Calculated properties

crystal; symmetry; functional; result
ScZr3P4; P2/c, monoclinic; DFT-r2SCAN; stiffness matrix element C46 37.9 GPa
Zr2Ni4AlSb; P-3m1; DFT-r2SCAN; "stiffness matrix element C11 277 GPa; stiffness matrix element C12 123 GPa; stiffness matrix element C13 103 GPa; stiffness matrix element C33 232 GPa; stiffness matrix element C44 76.2 GPa; stiffness matrix element C14 -11.4 GPa"